Calculated properties

According to SevenNet-0 (machine-learned potential), MgSnSe2 in R-3m, #166 (at p = 2 GPa) has a softest optical mode frequency at q = 0 (negative if unstable) of 44.75 1/cm.
At the HSE level, CaZr2TeO8 in Cmmm, #65 (+3% (001) biaxial strain, out-of-plane dimension fixed) shows an average nearest-neighbor distance of 2.008 Å, a shortest Te–X distance (X in the first shell) of 1.930 Å and a longest center-to-vertex distance in the Te coordination polyhedron of 2.003 Å.
According to GGA-PBEsol, Cu4TiSe4 in I-42m, #121 (remark: without LO-TO splitting) has a highest phonon wavenumber at q = 0 (without LO–TO splitting) of 333 1/cm.
At the SevenNet-l3i5 (machine-learned potential) level, HfCoZn in Cmcm (-0.75% uniaxial strain along [100]) shows a softest optical mode frequency at q = 0 (negative if unstable) of 89.14 1/cm.